DFT results

As-vacancy defect close to the Al₂O₃-on-GaAs(001) interface (GaAs termination: Ga), 1.7 Å into the GaAs from interface 1, the upper cation-terminated (001) face of GaAs against Al2O3 / TASK (remark: one site in one model; shallow levels aren't counted; the defect moves or rebonds away from this site; includes a wider rearrangement of the stack; a lower state of another sort isn't counted) / charge state with minimum formation energy at the GaAs VBM: 1 e / most stable defect charge when the Fermi energy is at the bottom of the GaAs conduction band: -3 e